Computed values

With HSE06 on r2SCAN geometries, we obtain for an O atom (bonded to 2 Ga and 1 Zn; to 2 Ga and 2 Zn without the defect; 2.99 Å from the defect) at an O vacancy holding one H (charge +1; as H on metal; the missing O was bonded to 2 Ga and 2 Zn; nearest metals Ga at 1.7 Å, Ga at 2.2 Å, Zn at 2.5 Å, Zn at 2.5 Å and Zn at 2.9 Å) in amorphous ternary oxide containing gallium and zinc in a mole ratio of 2 to 1 (remark: such values missed their lab check; a learned potential made the glass) a NQCC C_Q for ¹⁷O of 3.30 MHz.
With ωB97M-V/SMD//B3LYP-D4, we obtain for the first transition state in the aqueous cleavage of the Si-H bond of Si(SiH3)2(OH)-H (a cluster model of silicon) by OH⁻ with N(CH3)4⁺ (3 further explicit waters, etchant at 1 mol/L, its parts already together, associative path; at this point: Si-O forms and H transfer) a Wiberg bond index (WBI) for the Si-H bond to the departing group of 0.92, an IAO charge on the central Si atom of 0.68 e, an IAO atomic charge on the departing H atom of -0.15 e and a forming-bond Si–O Wiberg index of 0.12.
Calculations on Ni on Si's site in TiSi2 (Cmcm) (the lowest of the inequivalent sites, rich limits set by the pure elements or spontaneous vacancies, ignoring other compounds) with r²SCAN (remark: not checked against measurements) yield a defect formation energy of dissolved Ni, Ti-rich chemical potentials, bulk Ni reference of -1.27 eV and a defect formation energy of dissolved Ni, Si-rich chemical potentials, bulk Ni reference of -0.57 eV.
Calculations on a Hf atom (bonded to 5 O at 2.08 to 2.18 Å and 1 W at 3.15 Å; 4.3 Å from the defect's centre; 3.0 Å into the monoclinic HfO2(010) from the electrode's outer plane) at N on O's site (1.5 Å outside the electrode's outer plane) in a stack of m-HfO₂(010) clad between W(110) electrode layers with PBEsol ΔSCF on r2SCAN geometries (remark: atoms' shifts narrowly missed their lab check; one small model of the interface; atoms move off their sites; a final state screened by an electron from the metal, up to 1 eV under the poorly screened one; the oxide's binding energies are probably too high) yield a Hf 4f core-level shift relative to the free HfF₄ molecule (solid BE from E_F, molecular BE from E_vac) of -8.77 eV.